DFT results

| Formula | Space group | System | Functional | Remark | Room-temperature resistivity [uOhm cm] | measured |
|---|---|---|---|---|---|---|
| BaZn2Si | No. 166 | lattice parameters set to BaCu2Si values | r2SCAN meta-GGA | - | 35.2 | - |
| Co2HfSi2 | No. 139 | - | GGA-PBEsol | - | 12.5 | - |
| Ti2MoNi | No. 225 | - | r2SCAN meta-GGA | - | 12.2 | - |
| ordered BaAl2Si1.5Sn0.5 | No. 115 | - | GGA-PBEsol | - | 22.0 | - |
| CdY4Zn2Al | R-3m | - | r2SCAN meta-GGA | - | 47.8 | - |
| PdCu3 | No. 139 | - | GGA-PBEsol | - | 2.1 | - |
| BaPdZnAl | No. 160 | - | GGA-PBEsol | - | 44.0 | - |
| NiCo2SiGe | No. 187 | at a pressure of 6 GPa | r2SCAN meta-GGA | - | 15.8 | - |
| CuAl4Si | No. 166 | lattice parameters set to PtAl4Si values | r2SCAN meta-GGA | - | 13.8 | - |
| HfZnNiAl | No. 216 | - | GGA-PBEsol | doubtful: two programs disagree under PBEsol | 26.1 | - |
| VW | R-3m | 4 + 4 superlattice | GGA-PBEsol | - | 9.0 | - |
| Sr2CdCu | No. 160 | - | GGA-PBEsol | - | 17.9 | - |
| CaF2-type cobalt disilicide | - | (111)-plane biaxial strain: +1% | GGA-PBEsol | - | 9.6 | unstrained CoSi2 (Fm-3m): resistivity 15 μΩ cm (single crystal, 298 K, high residual resistivity from defects) |
| ZrTa2W3 | P4/mmm | on the lattice of ZrTa2Nb3 | r2SCAN meta-GGA | - | 21.1 | - |
| BaSrPdZn | No. 160 | - | r2SCAN meta-GGA | - | 31.6 | - |
| TiCo2Al3 | P4/mmm | - | GGA-PBEsol | - | 14.1 | - |